Simulation summary

Within PBEsol on rescaled r²SCAN geometries, a suspended 0.42 nm diameter [100]-oriented nanowire of orthorhombic ZrSi₂ (Cmcm) (3 atoms/cell, cell formula ZrSi₂, competing magnetic solution, m_max = 0.43 μ_B, Σm_i = 0.45 μ_B) (remark: not checked against measurements; another spin state competes) is found to have a ballistic conductance per cross-sectional area (300 K, current along the wire) of 1.22 ×10¹⁵ S/m².